At the HSE level, intermetallic WRu2Zn (space group P4/mmm, #123) (remark: without LO-TO splitting) shows an ω_max(Γ) of 235 cm-1.

According to PET-OMat-S (machine-learned potential), intermetallic LaPtPdAl2 (space group P4/nmm, #129) (remark: without LO-TO splitting) has an ω_max(Γ) of 310 cm-1.

According to PET-MAD-S 1.6+D3(BJ) (machine-learned potential), C2Cl4N3P (space group Cmcm, #63) (at 6 GPa) (remark: without LO-TO splitting) has an ω_max(Γ) of 1563 cm-1.

According to GGA-PBEsol, intermetallic Cr2Mo5 (space group C2/m, #12) (remark: without LO-TO splitting) has an ω_max(Γ) of 279 cm-1.

According to PET-OMat-S (machine-learned potential), intermetallic CrCo8 (space group I4/mmm, #139) (remark: without LO-TO splitting) has an ω_max(Γ) of 239 cm-1.

At the PET-MAD-S 1.6 (machine-learned potential) level, the calcium indium silver telluride Ca2InAgTe4 (space group P2/m, #10) (remark: without LO-TO splitting) shows an ω_max(Γ) of 200 cm-1.

According to GGA-PBEsol, the gold germanide Au4Ge (space group I4/m, #87) (remark: without LO-TO splitting) has an ω_max(Γ) of 129 cm-1.

At the r²SCAN level, CaCoNiSi2 (space group I-4m2) (remark: without LO-TO splitting) shows an ω_max(Γ) of 376 cm-1.